Simulation summary

| formula | space group | case | method | remark | result |
|---|---|---|---|---|---|
| MoTa2 | P-3m1 | - | GGA-PBEsol | - | bulk elastic modulus 230 GPa |
| W3Nb4 | Cm | (010)-oriented surface, 4.8 Å slab | GGA-PBEsol | - | specific surface energy 3.32 J/m2 |
| AlTa8 | I4/mmm | Va_Ta^0 defect (next to 2 Al and 12 Ta), cell size N_atoms = 27 | HSE | - | mean density of states in a window of roughly ±0.4 eV centred on E_F 0.810 states/eV per atom |
| Sn3InLa3 | C2/m | - | r2SCAN+D3(BJ) | - | mean density of states in a window of roughly ±0.4 eV centred on E_F 0.640 states/eV per atom |
| PbTe2 | Pnnm | (001)-oriented surface, 4.7 Å slab | HISS+SOC | - | calculated band-gap energy 0.93 eV |
| Sr3Ga3Ge2TaO14 | P321 | Sn_Ga defect, 1 out of 6 | MACE-MPA-0+D3(BJ) (machine-learned potential) | - | ΔE_sub 1.15 eV |
| SnLa2SrO6 | P21/c | (001)-oriented surface, 9.0 Å slab | N12-SX | - | calculated band-gap energy 3.49 eV |
| Mo2WPt6Cu3 | Cmmm | - | HSE | - | cell volume per atom 14.3 Å^3/atom |
| cubic perovskite FeSrO3 | - | Zn_Fe defect, 1 out of 8 | HSE | - | mean density of states in a window of roughly ±0.4 eV centred on E_F 0.058 states/eV per atom; spin polarisation in the vicinity of the Fermi level 82.49 %; total spin moment per cell 26 μB; largest on-site spin moment 3.552 μB |
| ordered In0.5Ga0.125Al0.375N | Cm | Va_N^0 defect (site 6 of 8), relative to the pure elements, supercell of 32 atoms | PET-OMat-S+D3(BJ) (machine-learned potential) | - | E_form 1.40 eV |
| ordered HfS1.2Se0.4Te0.4 | Cm | vanadium replacing Hf (next to 4 S, 1 Se and 1 Te), 1 out of 10 | rVV10 | doubtful: it relaxed to a cell whose proportions differ from the given one's by over 8% | ΔE_sub 2.33 eV |
| Ti2CGe MAX phase | P63/mmc | C_i^0 defect, cell size N_atoms = 32 | r²SCAN | - | mean density of states in a window of roughly ±0.4 eV centred on E_F 0.385 states/eV per atom |
| Zn2PN3 | Cmc21 | Se_P defect, 1 out of 6 | HSE | - | ΔE_sub 6.38 eV |
| AlTa3C2 | P63/mmc | In_Ta defect (3-fold site), 1 out of 24 | r²SCAN | - | lattice parameter a 3.098 Å; cell parameter along the c axis 19.24 Å; doped-site bond distance d_avg, averaged over the 3 nearest neighbours 2.488 Å; volume change per atom 0.945 % |
| ordered Ba0.75Sr0.25Mg2 | P3m1 | Va_Mg^0 defect (site 1 of 4), cell size N_atoms = 36 | HISS | - | mean density of states in a window of roughly ±0.4 eV centred on E_F 0.675 states/eV per atom |
| ZrS3 | P21/m | ultrathin sheet, 1 layer thick | rVV10 | - | cleaving energy 0.39 J/m2 |